Simulation summary

WNi4Pt4 (space group I4/mmm, #139) | DFT-r2SCAN | resistivity × MFP, worst axis: 11.5 ×10⁻¹⁶ Ω m² | transport spin polarization: 12 %
CoCm2(SO4)2(TeO3)2 (space group P-1, #2) | r2SCAN+U | E_f: -2.07 eV atom⁻¹
Gd3BiO7 (space group P-1) | DFT-r2SCAN | number of 5d electrons per gadolinium atom in filled states: 1.1 | barycentre of the filled part of the Gd 5d band referenced to the valence band edge Ev: -2.33 eV | number of 4f electrons per gadolinium atom in filled states: 7.1 | barycentre of the filled part of the Gd 4f band referenced to the valence band edge Ev: -2.21 eV | number of 6s electrons per bismuth atom in filled states: 1.0 | barycentre of the filled part of the Bi 6s band referenced to the valence band edge Ev: -8.82 eV
Cu2ZnAl (space group P4/mmm, #123) | DFT-r2SCAN | lightness (L*): 82 | CIELAB red-green coordinate a*: -2 | CIELAB yellow-blue coordinate b*: -3 | CIELAB chroma C*: 4
Y(CN2)F (space group P2_1/m, #11) | DFT-r2SCAN | E_f: -1.87 eV atom⁻¹
CaPt2AlSn (space group P4/nmm, #129) | DFT-r2SCAN | volume-normalised absorption cross-section of a small spherical particle in water over 400–700 nm: 31 μm²/μm³ | volume-normalised absorption cross-section of a small spherical particle in water over 700–1350 nm: 4.7 μm²/μm³
FrOsF6 (space group R-3, #148) | DFT-r2SCAN | calculated Eg^dir: 2.28 eV | calculated Eg^SOC: 1.83 eV
Ba3Ga2Ge3 (space group Cmcm) | DFT-r2SCAN | resistivity × MFP, worst axis: 124 ×10⁻¹⁶ Ω m²
Cs3TiCl6 (space group C2/c, #15) | r2SCAN+U+rVV10 | shear modulus of elasticity: 8.4 GPa | Young's modulus E: 22.1 GPa | negative ratio of transverse to axial strain: 0.31 | calculated density: 3.41 g/cm3 | bulk modulus under hydrostatic loading: 19.4 GPa | universal anisotropy index (5G_V/GR + KV/KR − 6): 0.17
rhombohedral Pb3(PO4)2 | r2SCAN+rVV10 | Pugh ratio (K/G): 5.80 | longitudinal speed of sound: 3.63 km s⁻¹ | S-wave velocity VS: 1.36 km s⁻¹ | vm: 1.54 km s⁻¹ | θD: 194 K | minimal lattice thermal conductivity (k_min): 0.63 W/m·K
YAu2Zn3 (space group P6/mmm) | DFT-r2SCAN | imaginary part of the dielectric constant due to interband transitions at 3 eV: 12 | imaginary part of the dielectric constant due to interband transitions at 5 eV: 8.2
CdZn3Al8S16 (space group R3m, #160) | DFT-r2SCAN | ΔE(VB1–VB2): 0.00 eV
Hf2BiP (space group P6_3/mmc, #194) | DFT-r2SCAN | number of 3p electrons per phosphorus atom in filled states: 3.7 | DOS-weighted average of E − EF over occupied P 3p states: -4.52 eV
CuMnIn2Te4 (space group I-42m) | r2SCAN + spin-orbit coupling | magnetic anisotropy energy density: -0.045 MJ/m³ | magnetocrystalline anisotropy energy: -0.072 meV per magnetic atom | magnetic polarization J (spin only): 0.19 T
CaRuVO6 (space group P-31c, #163) | DFT-r2SCAN | mean atomic volume: 12.2 Å^3/atom
Ba6PdAg3 (space group P2_1/c, #14) | DFT-r2SCAN | density of states at the Fermi level: 0.63 per eV per atom
CeYBr5 (space group P2_1/m, #11) | r2SCAN+rVV10 shifted to the HSE06 gap | index of refraction at 589 nm along a principal axis tilted 41° from a: 2.16 | refractive index (589 nm, 34° from c): 2.18 | index of refraction at 31° to the b-axis for a wavelength of 589 nm: 2.50
La2AgSi3 (space group Imm2, #44) | DFT-r2SCAN | number of 5d electrons per lanthanum atom in filled states: 2.2 | DOS-weighted average of E − EF over occupied La 5d states: -2.32 eV | number of 4f electrons per lanthanum atom in filled states: 0.2 | DOS-weighted average of E − EF over occupied La 4f states: -1.83 eV | number of 4d electrons per silver atom in filled states: 9.7 | DOS-weighted average of E − EF over occupied Ag 4d states: -5.64 eV
Mg3Ag3Ga2 (space group P-62m) | DFT-r2SCAN | K0: 67 GPa
CeAg2CuCl8 (space group P-1, #2) | r2SCAN+rVV10 | electron effective mass mn* (density of states): 16 m₀ | 300 K effective density of conduction-band states NC: 1.6e+21 cm^-3 | separation between the lowest conduction band and the next one of the same spin: 0.00 eV | hole eff. mass: 2.4 m₀ | hole density-of-states effective mass: 5.5 m₀ | NV (300 K): 3.2e+20 cm^-3
CdS6I2 (space group C2/m, #12) | r2SCAN+rVV10 | calculated smallest same-k valence-to-conduction gap with SOC: 2.05 eV
MgNiCo3O8 (space group R-3m) | DFT-HSE06 | maximum absolute local magnetic moment on Ni (atomic-sphere integration): 1.71 μ_B | maximum absolute local magnetic moment on Co (atomic-sphere integration): 1.09 μ_B | maximum absolute local magnetic moment on O (atomic-sphere integration): 0.14 μ_B
Ba5RhAu (space group C2/c, #15) | DFT-r2SCAN | resistivity × MFP, worst axis: 91.8 ×10⁻¹⁶ Ω m²
Mn5C2 (space group C2/c, #15) | DFT-r2SCAN | shortest Mn–C distance: 2.04 angstrom